Simulation summary

Task: estimate the optB88-vdW//rev-vdW-DF2 result for CH3CH2CHC* → CH3CHCHC* + H* on the Si-terminated Mo3Si(110) surface (remark: the same calculation in rev-vdW-DF2 missed its lab check).
Answer: forward activation barrier from the adsorbed reactant 1.12 eV

Q: What does HISS give for Os on Al's site in α-Al2O3 (R-3c) (net spin 1 μB at charge -4 and 2 μB at charge -5, in a metastable form at charge -4) (remark: one charge is never the lowest (negative U); the same atoms are lower as another defect; an unsure charge correction; this method missed its lab check)?
A: The E(−4/−5) - E_VBM is 7.29 eV and the E_CBM - E(−4/−5) is 2.15 eV.